First-principles data

O adlayer on a monolayer W film on the Mo(110) substrate by PET-MAD (a learned potential) → O adsorption energy at 1/4 ML -4.88 eV, O adsorption energy from 1/4 to 1/2 ML -5.04 eV, O adsorption energy from 1/2 to 1 ML -4.40 eV, upright O vibration at 1/4 ML 507 cm⁻¹
boron migration in the +1 charge state along the Si⁰–Si³⁺–O pathway in model A of the interface between (110) silicon and SiO2 (entry 1, with Si–Si distance 2.33 Å and Si–O–Si angle 125°) under an applied strain of +1.0% by r²SCAN (CP2K, on a learned potential's structure) → energy change in the hop -0.978 eV, migration barrier 0.88 eV
hop of one sulfur atom along the Si¹⁺–O–Si⁴⁺ linkage at the interface of (110)-oriented silicon with SiO2 (model C, crossing path 10, Si–O–Si angle of 135°) by HSE06 (CP2K, on a learned potential's structure) → energy change in the hop 0.277 eV, migration barrier 0.875 eV
Σ3(111) grain boundary in Mo with S at interstitial site 1 by PET-MAD (a learned potential) → segregation energy per defect -1.89 eV, excess volume 0.723 Å
O2 on a monolayer of V on Ru(0001), with oxygen at 1/4 ML by PET-MAD (a learned potential) → O2 dissociation barrier 0.00 eV, O2 dissociative adsorption energy -11.8 eV
P diffusion hop along the Si⁰–C–O pathway, with C on the Si³⁺ site, in Si(110)/SiO2 interface model A at a strain of -2.0% (entry 19: Si–Si = 2.37 Å, ∠Si–O–Si = 139°) by PET-MAD (a learned potential) → energy change in the hop -0.00720 eV, migration barrier 0.564 eV
In for Si in plane 2 (site 4, with 1 Ti and 4 Si as neighbours) at a contact of amorphous Ti0.33Si0.67 on Si, sample 1 by r²SCAN (VASP, relaxed, spin orbit: False) → segregation energy from the bulk -1.01 eV, shift of the electron barrier 0.144 eV, volume added by the dopant 6.05 Å³
oxygen on Nb(110), after 30 L of O2 at 400 K by the mean of r²SCAN and BEEF-vdW (remark: a bulk oxide is more stable) → adsorption energy of the last O atoms -3.55 eV, mean O adsorption energy -4.42 eV